{"compound": "ordered Sn0.3Ge0.4Si0.3", "space_group": "#8", "method": "DFT-PBE", "average distance from Si to its 4 nearest neighbors [Å]": 2.552}
{"compound": "rutile CrO2 (100) surface", "space_group": "#136", "system": "thickness t = 4.4 Å", "method": "DFT-PBEsol", "remark": "doubtful: differences from other cells or methods may come from unequal k-meshes, smearings or other settings", "highest spin moment of any atom [μ_B]": 1.622}
{"compound": "NiAg3", "space_group": "Pm-3m", "system": "(111) surface, 4.5 Å film", "method": "DFT-PBE", "remark": "doubtful: it includes the strain energy of another functional's geometry", "E_surf [J/m^2]": 0.89}
{"compound": "TiNbO4 (100) surface", "space_group": "#65", "system": "thickness t = 10.0 Å", "method": "MACE-MPA-0 (machine-learned potential)", "E_surf [J/m^2]": 0.64}
{"compound": "AlVO4", "space_group": "I-4m2", "system": "(100) surface, 7.4 Å film", "method": "DFT-PBE", "average nearest-neighbour interatomic distance [Å]": 1.755, "distance between the top and bottom atomic planes of the slab [Å]": 8.527, "minimum distance between any two atoms [Å]": 1.593}
{"compound": "2H-SiC", "space_group": "#186", "system": "Bi(Si), 1 out of 18", "method": "DFT (LDA)", "remark": "doubtful: it includes the strain energy of another functional's geometry", "substitution energy [eV]": 6.33}
{"compound": "ordered CdI1.5Cl0.5", "space_group": "#166", "method": "DFT (LDA)", "calculated max. energy gap near EF [eV]": 1.737, "calculated energy separation between the highest filled and lowest empty states [eV]": 1.737}
{"compound": "Fe4Co (100) surface", "space_group": "#12", "system": "thickness t = 11.4 Å", "method": "DFT-PBEsol", "average nearest-neighbour interatomic distance [Å]": 2.376, "distance between the top and bottom atomic planes of the slab [Å]": 10.13, "minimum distance between any two atoms [Å]": 2.312}
{"compound": "Be12Ti", "space_group": "#12", "system": "neutral V(Be) (10-fold site), Ti-rich case, periodic cell with 26 atoms", "method": "DFT-PBE", "remark": "doubtful: it includes the strain energy of another functional's geometry", "formation energy [eV]": 1.57}
{"compound": "GeSi2N4", "space_group": "#9", "system": "neutral Si(Ge), 28-site supercell", "method": "DFT-PBE", "average outward breathing displacement of the defect's nearest neighbours [Å]": -0.092, "largest atomic shift in the host crystal [Å]": 0.097}
{"compound": "Ge2Sc2S5", "space_group": "#164", "system": "two-dimensional crystal, 2-layer", "method": "rev-vdW-DF2", "ionisation energy [eV]": 6.19}
{"compound": "SnSi2Ge3", "space_group": "#44", "method": "GLLB-SC", "calculated bandgap energy [eV]": 0.56}
{"compound": "In2BAs3 (11-20) surface", "space_group": "#156", "system": "thickness t = 4.1 Å", "method": "DFT-PBEsol", "remark": "doubtful: it includes the strain energy of another functional's geometry", "E_surf [J/m^2]": 0.24}
{"compound": "BaCa2Sb2 (11-20) surface", "space_group": "#164", "system": "thickness t = 5.1 Å", "method": "PET-OMat-S (machine-learned potential)", "E_surf [J/m^2]": 0.49}
{"compound": "Sn3N4", "space_group": "I41/amd", "system": "Sb substituting for Sn (4-fold site), 1 in 12", "method": "PBEsol+D3(BJ)", "remark": "doubtful: it includes the strain energy of another functional's geometry", "substitution energy [eV]": 1.58}
{"compound": "ordered Sn0.25Si0.25Ge0.5 (11-20) surface", "space_group": "#160", "system": "8.4 Å thick hydrogen-passivated film", "method": "optB86b-vdW", "ionisation energy [eV]": 4.71}